Computed values

r2SCAN on HSE06 geometries run on monoclinic HfO2 [P21/c], In on Hf's site next to Si on Hf's site, charge 0, spin 1/2, about C1 symmetry, nucleus: In with 6 O at 2.09 to 2.32 Å, part of the defect, 2.95 Å from the atom with the most spin (remark: a lower, rearranged state exists) finished: quadrupole coupling eQVzz/h of ¹¹⁵In = 263 MHz, net spin on the atom (in its Voronoi cell) = 0.002 electrons
DFT-r2SCAN run on an O vacancy near the interface of SiO2 on 4H-SiC(1-100), 1.3 Å into the amorphous SiO2 from interface 1, at a site bonded to 2 Si, Fermi level at the VBM of 4H-SiC, against O2 molecules (remark: one site in one model; not converged with the cell's size; not checked against measurements) finished: formation energy (charge +1) = 6.55 eV
PBE0-D3(BJ)/SMD//B3LYP-D4 run on the aqueous cleavage of the Si-Ge bond of SiH2(GeH3)-GeH3 (a cluster model of SiGe) by HF, 6 further explicit waters, etchant at 1 mol/L, associative path (remark: this method missed its lab check; no saddle was found, so a constrained structure stands in for it) finished: Gibbs energy of the second transition state relative to the separated reactants (Si-Ge breaks, 25 °C) = 98.3 kJ/mol
LAK on r2SCAN geometries run on amorphous oxide of In and Zn in the atomic ratio 2:1, O atom (bonded to 4 In; 3.10 Å from the defect) at interstitial H (charge +1; as a hydroxyl; nearest metals In at 2.6 Å, In at 2.6 Å, In at 2.6 Å, In at 2.7 Å and Zn at 2.8 Å) (remark: such values missed their lab check; a learned potential made the glass; includes a lasting rearrangement of the glass) finished: quadrupole coupling C_Q of ¹⁷O = 2.15 MHz
DFT-r2SCAN run on amorphous oxide of In and Zn in the atomic ratio 1:2, O atom (bonded to 2 In and 1 Zn; 2.76 Å from the defect) at interstitial H (charge +1; as a hydroxyl; nearest metals Zn at 2.4 Å, Zn at 2.5 Å, Zn at 2.6 Å, In at 2.7 Å and Zn at 3.0 Å) (remark: such values missed their lab check; a learned potential made the glass) finished: quadrupole coupling C_Q of ¹⁷O = 4.36 MHz, field-gradient asymmetry η = 0.45
LAK on r2SCAN geometries run on amorphous oxide of Ga and Zn in the atomic ratio 5:1, Ga atom (bonded to 4 O; to 5 O without the defect; 2.25 Å from the defect) at an O vacancy (charge 0; the missing O was bonded to 3 Ga; nearest metals Ga at 1.6 Å, Ga at 1.7 Å, Ga at 2.3 Å, Ga at 3.2 Å and Ga at 3.3 Å) (remark: such values missed their lab check; a learned potential made the glass; includes a lasting rearrangement of the glass) finished: quadrupole coupling C_Q of ⁷¹Ga = 28.8 MHz
r2SCAN on HSE06 geometries run on theta-Al2O3 [No. 12], Hf_Al–F_O center, charge -1, spin 1/2, on the O site with 3 Al at a mean 1.83 Å and the Al site with 6 O at a mean 1.93 Å, about C1 symmetry, nucleus: Al with 6 O at 1.85 to 1.98 Å, 3.15 Å from the atom with the most spin (remark: the isotropic part lacks core polarization) finished: isotropic ²⁷Al hyperfine coupling a = 30.5 MHz, axial ²⁷Al hyperfine coupling b (A∥ = a + 2b) = 1.15 MHz
r2SCAN+rVV10 run on amorphous phase of Ta3N5, reaction Ta-N + NH3 → Ta-NH2 + H-N of one molecule with one Ta-N bond, pre-reactive complex, one site selected for low E_TS: d(Ta–N) = 1.97 Å, CN(attacked Ta) = 5 N, CN(leaving N) = 3 Ta, angles to the bond 100° and 135° (remark: a learned potential made the glass; other bonds change too) finished: distance from the attacked Ta to the leaving N = 1.99 Å, distance from the attacked Ta to the molecule's N = 3.10 Å, distance from the molecule's N to the transferred H = 1.03 Å, distance from the leaving N to the transferred H = 1.84 Å